First-principles data

formula; symmetry; method; mean Bader basin volume (Si) [Å³]
open-framework silicon (Si24); Cmcm; r²SCAN; 20.7